First-principles data

## RhAgBa2O6 [I4/m]
DFT-r2SCAN results
average Ag Bader charge: 1.06 e
average Ba Bader charge: 1.61 e
average Rh Bader charge: 1.90 e
average O Bader charge: -1.03 e

## Co2NbYSb2 [Pmn21]
DFT-r2SCAN results
average Y Bader charge: 1.58 e
average Nb Bader charge: 1.18 e
average Co Bader charge: -0.78 e
average Sb Bader charge: -0.60 e

## LaCrP2O8 [P-3]
r²SCAN+U results
average La Bader charge: 2.30 e
average Cr Bader charge: 2.00 e
average P Bader charge: 3.89 e
average O Bader charge: -1.51 e

## TaBa2As3 [Cmce]
r²SCAN+rVV10 results
average Ba Bader charge: 1.39 e
average Ta Bader charge: 1.39 e
average As Bader charge: -1.39 e

## Zn4Ag2Sr3 [C2/m]
DFT-r2SCAN results
average Sr Bader charge: 1.37 e
average Ag Bader charge: -0.95 e
average Zn Bader charge: -0.55 e

## AuBiS2 [P1]
r²SCAN+rVV10 results
average Bi Bader charge: 1.27 e
average Au Bader charge: 0.14 e
average S Bader charge: -0.71 e

## pyrochlore terbium stannate
DFT-r2SCAN results
average Tb Bader charge: 2.24 e
average Sn Bader charge: 2.58 e
average O Bader charge: -1.38 e

## NbSiP [I4/mmm]
DFT-r2SCAN results
average Nb Bader charge: 1.20 e
average Si Bader charge: -0.38 e
average P Bader charge: -0.82 e

## LiCaSnN [I4mm]
DFT-r2SCAN results
average Li Bader charge: 0.86 e
average Ca Bader charge: 1.44 e
average Sn Bader charge: -0.44 e
average N Bader charge: -1.85 e

## ZnZrSc2 [P4/mmm]
DFT-r2SCAN results
average Sc Bader charge: 1.24 e
average Zr Bader charge: -0.96 e
average Zn Bader charge: -1.52 e

## TiAt2Br [Amm2]
r²SCAN+rVV10 results
average Ti Bader charge: 1.50 e
average At Bader charge: -0.45 e
average Br Bader charge: -0.60 e

## quaternary Heusler SnNiCoMn
DFT-r2SCAN results
average Mn Bader charge: 0.61 e
average Co Bader charge: -0.28 e
average Ni Bader charge: -0.50 e
average Sn Bader charge: 0.16 e